[HSE06+D3] GeI2Sb2 [R-3m, No. 166]: net magnetic moment μ = 0.00 μB/atom
[r2SCAN, Reuss's bound at 300 K] Co16Lu5Zr3 [P-43m, No. 215]: bulk modulus (Reuss bound) at 300 K calculated with r²SCAN = 132.6 GPa
[r²SCAN] LaOS [Cmce, No. 64]: bulk elastic modulus = 93 GPa
[Boltzmann equation in r2SCAN] MgCo2O4 [Fd-3m], temperature: 300: directionally averaged lattice thermal conductivity κL at 300 K from the r2SCAN phonon BTE = 64.16 W/(m·K), lowest directional κL at 300 K (r2SCAN, phonon BTE) = 64.16 W/(m·K), ratio of maximum to minimum directional lattice thermal conductivity at 300 K from the Boltzmann transport equation with the r2SCAN functional = 1.00, mean phonon Γ/ω at 300 K (r2SCAN BTE) = 0.39 %, coherence fraction κC/(κP + κC) at 300 K from r2SCAN BTE calculations = 1.68 %
[r²SCAN] TaNbMoB6 [P-6m2] (remark: the magnetic order is undecided): maximum local magnetic moment = 0.32 μB, magnetisation μ0M = 0.00 T, magnitude of the spin polarisation of the Fermi-level density of states = 0.00 %, lowest energy among non-FM spin configurations, referenced to FM = -3 meV per magnetic atom
[r²SCAN] BeGe4Ni11 [I4/mmm, No. 139]: volume = 10.9 Å³/atom
[r2SCAN+rVV10] KTe2 [C2/c, No. 15]: net magnetic moment μ = 0.00 μB/atom
[r2SCAN+rVV10] emplectite BiCuS2: E_f = -0.37 eV/atom; vs observed: formation enthalpy -138.2 kJ/mol (298 K, EMF)